Simulation summary

r2SCAN+SOC run on Y2Pd4CuGa3 (space group P-4m2) finished: average DOS within approximately ±0.4 eV of the Fermi level = 0.508 states/eV per atom
rev-vdW-DF2 run on Sr2PdIn2Sn4 (space group I4/mmm) finished: average DOS within approximately ±0.4 eV of the Fermi level = 0.502 states/eV per atom
DFT (LDA) run on Ga24Al8AsN27P4 (space group P3m1) finished: average DOS within approximately ±0.4 eV of the Fermi level = 0.047 states/eV per atom
DFT-PBEsol run on HfFe2Al (space group P4/mmm) finished: average DOS within approximately ±0.4 eV of the Fermi level = 1.059 states/eV per atom, spin polarization near EF = -40.21 %, largest atomic spin magnetic moment = 0.435 μ_B